Simulation summary

Calculations on CuMg4O5 (space group C2) with r²SCAN+U yield a B0 of 166 GPa.
Calculations on hexagonal WCoTe₄ (space group P6₃/mmc) with r²SCAN+rVV10 yield a B0 of 46 GPa.
Calculations on KLuO2 (space group R-3m) with r²SCAN yield a B0 of 96 GPa.
Calculations on cubic CdCaSi (space group F4̄3m) with r²SCAN+rVV10 yield a B0 of 52 GPa.
With r²SCAN+rVV10, we obtain for tetragonal SnGa₄Sb₂Te (space group I4̄2m) a B0 of 51 GPa.
With r²SCAN, we obtain for orthorhombic SnMgO₂F₂ (space group Pmma) a B0 of 147 GPa.
Calculations on trigonal Al₂Mg₃C₂S₂ (space group P3̄m1) with r²SCAN+rVV10 yield a B0 of 112 GPa.
Calculations on rhombohedral Ti₂Li₂O₃ (space group R3̄m) with r²SCAN yield a B0 of 158 GPa.
Calculations on tetragonal Ga₂Te₅ (space group P4/nnc) with r²SCAN+rVV10 yield a B0 of 25 GPa.
With r²SCAN, we obtain for anti-rutile Ti₂N a B0 of 217 GPa.
With r²SCAN+U, we obtain for monoclinic Cu₃GeO₄ (space group C2/m) a B0 of 133 GPa.
With r²SCAN, we obtain for tetragonal Al₂SiO₅ (space group I4₁/amd) a B0 of 224 GPa. Experiment gives Al2SiO5 (sillimanite, Pnma) a bulk modulus of 175.1 GPa (single crystal, Voigt average from single-crystal constants, Brillouin scattering).
With r²SCAN+rVV10, we obtain for tetragonal TiScN₂ (space group P4/nmm) a B0 of 250 GPa.
Calculations on tetragonal ordered Mg₀.₅Cd₀.₅In (space group I4/mmm) with r²SCAN+rVV10 yield a B0 of 51 GPa.
Calculations on orthorhombic PtCuO₂ (space group Pmmm) with r²SCAN+U yield a B0 of 183 GPa.
With r²SCAN+rVV10, we obtain for cubic In₆Cd₇Si₄As₁₆ (space group I4̄3m) a B0 of 63 GPa.